Simulation summary

When Cl substituting for O in rock-salt BaO (Fm-3m) (1 in 16) is calculated with optB88-vdW (remark: doubtful: the moment doesn't fit the electron count, so bands are partly filled on this k-mesh), the net spin moment of the cell is 0.767 μB and the largest spin moment on one atom is 0.010 μB.
When a P-for-O substitution (P_O) (next to 1 Cd, 2 Mg and 1 Zn) in MgCdZn2O4 (Pm) (1 out of 16) is calculated with rev-vdW-DF2+U, the net spin moment of the cell is 1 μB and the largest spin moment on one atom is 0.231 μB.
We ran PBE on a Nb-for-Ti substitution (Nb_Ti) in a sheet of Ti3SnS8 (1 out of 9) (remark: doubtful) and found that its net spin moment of the cell is 0.500 μB and its largest spin moment on one atom is 0.098 μB.
When a neutral Mn-site vacancy (V_Mn) in Cs2MnF6 (Fm-3m) (36-atom simulation cell) is calculated with PBEsol, the net spin moment of the cell is 13 μB and the largest spin moment on one atom is 2.691 μB.
We ran rVV10 on a Bi-for-Te substitution (Bi_Te) in W2Mo2Se7Te (Cm) (1 out of 4) and found that its net spin moment of the cell is 0.985 μB and its largest spin moment on one atom is 0.137 μB.
We ran optB86b-vdW on As substituting for Te (site 3 of 3) in Ga4Te3S (P3m1) (16.7% As) (remark: doubtful) and found that its net spin moment of the cell is 0.000 μB and its largest spin moment on one atom is 0.000 μB.
When a neutral Na-site vacancy (V_Na) in Na3OCl (Pm-3m) (35-atom simulation cell) is calculated with BLYP, the net spin moment of the cell is 1 μB and the largest spin moment on one atom is 0.320 μB.
We ran revTPSS on a Ge-for-Sb substitution (Ge_Sb) in CsHgSb (P63/mmc) (1 out of 8) (remark: doubtful) and found that its net spin moment of the cell is 0.438 μB and its largest spin moment on one atom is 0.053 μB.
When a neutral S-site vacancy (V_S) in Rb2MnS2 (Ibam) (30-atom simulation cell) is calculated with r2SCAN (remark: not the ground state), the net spin moment of the cell is 30 μB and the largest spin moment on one atom is 4.237 μB.
When Ti substituting for Nb in double perovskite Ba2ScNbO6 (Fm-3m) (1 in 4) is calculated with PBE (remark: doubtful), the net spin moment of the cell is 0.311 μB and the largest spin moment on one atom is 0.024 μB.
We ran PBEsol on a C-for-N substitution (C_N) in ReNCl4 (I4) (1 out of 4) and found that its net spin moment of the cell is 0.998 μB and its largest spin moment on one atom is 0.346 μB.
We ran LDA on a neutral P-site vacancy (V_P) (site 2 of 4) in In5P4As (Cm) (30-atom simulation cell) (remark: doubtful) and found that its net spin moment of the cell is 0.000 μB and its largest spin moment on one atom is 0.000 μB.
We ran PBEsol on a neutral Hf vacancy (site 1 of 2) in Hf3ZrO8 (Pmm2) (24-atom cell) (remark: doubtful) and found that its net spin moment of the cell is 1.923 μB.
When a Nb-for-vanadium substitution (Nb_V) in WVS2Te2 (P-6m2) (1 out of 4) is calculated with PBE+D3(BJ), the net spin moment of the cell is 0.024 μB and the largest spin moment on one atom is 0.005 μB.
When a neutral P vacancy (site 3 of 5) in GaAl4P5 (Cm) (30-atom cell) is calculated with PBE (remark: doubtful: the moment doesn't fit the electron count, so bands are partly filled on this k-mesh), the net spin moment of the cell is 0.750 μB and the largest spin moment on one atom is 0.073 μB.
We ran LDA on a C-for-N substitution (C_N) (site 3 of 8) in Ge2Sn3SiN8 (Pm) (doped with 6.25% carbon) and found that its net spin moment of the cell is 1 μB and its largest spin moment on one atom is 0.721 μB.